gaseous Ru(dmae), name: (2-dimethylaminoethoxo)ruthenium | r2SCAN-D4//ωB97X-D3(BJ) (remark: not checked against measurements; not a one-electron transition, so may not be a spectrum's first strong band) | VDE of the anion 0.78 eV
gaseous Fe(CO)2(NO), name: dicarbonyl(nitrosyl)iron | B2GP-PLYP-D3(BJ)//ωB97X-D3(BJ) (remark: not checked against measurements; a ground state's spin is unsure; not a one-electron transition, so may not be a spectrum's first strong band) | VDE of the anion 2.23 eV
gaseous WF(OH), name: fluoro(hydroxo)tungsten | r2SCAN-D4//ωB97X-D3(BJ) (remark: not checked against measurements) | VDE of the anion 1.13 eV
gaseous BCl2(NH2), name: aminodichloroborane | CCSD(T)//ωB97X-D3(BJ) (remark: not checked against measurements; the ion is at best metastable) | VDE of the anion 0.69 eV
gaseous Mo(NH3), name: amminemolybdenum | r2SCAN-D4//ωB97X-D3(BJ) (remark: not checked against measurements; the ion is at best metastable) | VDE of the anion 0.26 eV
gaseous IrI(CO), name: carbonyliodoiridium | PBE0-D3(BJ)//ωB97X-D3(BJ) (remark: not checked against measurements; probably a little low, as the bonds to iodine come out too short) | VDE of the anion 3.32 eV
gaseous RuH2F, name: fluorodihydridoruthenium | B2GP-PLYP-D3(BJ)//ωB97X-D3(BJ) (remark: not checked against measurements) | VDE of the anion 2.08 eV
gaseous In(allyl), name: (allyl)indium | ωB97M-V//ωB97X-D3(BJ) (remark: not checked against measurements) | VDE of the anion 0.32 eV
gaseous MoCp(OH)2, name: (cyclopentadienyl)dihydroxomolybdenum | r2SCAN-D4//ωB97X-D3(BJ) (remark: not checked against measurements) | VDE of the anion 0.90 eV
gaseous MoCpCl(CO)2, name: dicarbonylchloro(cyclopentadienyl)molybdenum | B2GP-PLYP-D3(BJ)//ωB97X-D3(BJ) (remark: not checked against measurements) | VDE of the anion 2.55 eV
gaseous GeMe2F2, name: difluorodimethylgermane | PBE0-D3(BJ)//ωB97X-D3(BJ) (remark: not checked against measurements; the ion is at best metastable) | VDE of the anion 2.10 eV
gaseous Ta(NtBu)(NEt2), name: (tert-butylimido)(diethylamido)tantalum | ωB97M-V//ωB97X-D3(BJ) (remark: not checked against measurements; spin-contaminated) | VDE of the anion 1.00 eV
gaseous Hacac, name: acetylacetone (enol) | B2GP-PLYP-D3(BJ)//ωB97X-D3(BJ) (remark: not checked against measurements; more diffuse functions might bind the anion more; the ion is at best metastable) | VDE of the anion -0.06 eV
gaseous Re(O)H, name: hydridooxorhenium | B2GP-PLYP-D3(BJ)//ωB97X-D3(BJ) (remark: not checked against measurements) | VDE of the anion 1.60 eV
gaseous IrHF, name: fluorohydridoiridium | B2GP-PLYP-D3(BJ)//ωB97X-D3(BJ) (remark: not checked against measurements) | VDE of the anion 2.83 eV
gaseous Cu(nacnac)(NH3), name: ammine(N,N'-dimethyl-2,4-pentanediiminato)copper | PBE0-D3(BJ)//ωB97X-D3(BJ) (remark: not checked against measurements; the ion is at best metastable) | VDE (anion optimizes to a loose complex of fragments) 0.39 eV
gaseous ReO2H, name: hydridodioxorhenium | r2SCAN-D4//ωB97X-D3(BJ) (remark: not checked against measurements) | VDE of the anion 2.44 eV
gaseous FeH(CO)2, name: dicarbonylhydridoiron | ωB97M-V//ωB97X-D3(BJ) (remark: not checked against measurements; spin-contaminated) | VDE of the anion 1.96 eV
gaseous OsF, name: osmium monofluoride | CCSD(T)//ωB97X-D3(BJ) (remark: not checked against measurements) | VDE of the anion 2.19 eV
gaseous Ti(OMe), name: methoxotitanium | ωB97M-V//ωB97X-D3(BJ) (remark: not checked against measurements) | VDE of the anion 0.82 eV
gaseous AlH3(OH2), name: aquatrihydridoaluminium | PBE0-D3(BJ)//ωB97X-D3(BJ) (remark: not checked against measurements; the ion is at best metastable) | VDE (anion optimizes to a loose complex of fragments) 1.56 eV
gaseous Os(OH)2, name: dihydroxoosmium | r2SCAN-D4//ωB97X-D3(BJ) (remark: not checked against measurements) | VDE of the anion 2.13 eV
gaseous CH2NH2, name: aminomethyl radical | r2SCAN-D4//ωB97X-D3(BJ) (remark: not checked against measurements; the ion is at best metastable) | VDE of the anion 0.14 eV
gaseous ZrCl(OMe)3, name: chlorotrimethoxozirconium | ωB97M-V//ωB97X-D3(BJ) (remark: not checked against measurements; the ion is at best metastable) | VDE of the anion 1.43 eV